am-SiO₂ with a surface OH concentration of 4.1 per nm², surface O atom (bonded to Si, and to Sb of the adsorbate; 0.4 Å below the adsorbate-free surface's top heavy atom; one of 2 alike) beside the adsorbed product of the step O-H* + O-SbCl2* → (O)2SbCl* + HCl (earlier: SbCl3 binds at O-H and loses Cl as HCl), surface coverage 0.69 nm⁻²; PBEsol ΔSCF on r2SCAN+rVV10 geometries (remark: its lab check passed, but had no case like this; one small patch, and a learned potential made the glass; the surface is metastable, as it has a lower form; the product may have lower forms; less sure, as electrons probably drifted into a level that the hole pulls down); BE(O 1s) relative to E_vac of the surface prior to adsorption (single-line experimental calibration): 537.47 eV; O 1s core-level shift with respect to the substrate line: -0.69 eV
hydroxylated α-Al2O3(0001), with 15.3 bridging OH per nm², surface O atom (bonded to 2 Al, and to Al of the adsorbate; level with the adsorbate-free surface's top heavy atom) beside the adsorbed product of the step O-AlMe(OiPr)* + H2O → O-Al(OH)(OiPr)* + CH4 (earlier: AlMe2(OiPr) monomer binds at O-H and loses Me as CH4), coverage 0.73 per nm²; HSE06 ΔSCF on r2SCAN+rVV10 geometries (remark: its lab check passed, but had no case like this; the product may have lower forms); BE(O 1s) relative to E_vac of the surface prior to adsorption (single-line experimental calibration): 533.77 eV; O 1s core-level shift with respect to the substrate line: -0.39 eV
am-HfO₂ with a surface OH concentration of 6.7 per nm², surface O atom (bonded to Hf, and to Hf of the adsorbate; level with the adsorbate-free surface's top heavy atom) beside the adsorbed product of the step O-Hf(NMe2)3* + H2O → O-Hf(NMe2)2(OH)* + HNMe2 (earlier: Hf(NMe2)4 binds at O-H and loses NMe2 as HNMe2), surface coverage 0.84 nm⁻²; PBEsol ΔSCF on r2SCAN+rVV10 geometries (remark: its lab check passed, but had no case like this; one small patch, and a learned potential made the glass; the product may have lower forms); BE(O 1s) relative to E_vac of the surface prior to adsorption (single-line experimental calibration): 534.59 eV; O 1s core-level shift with respect to the substrate line: 0.08 eV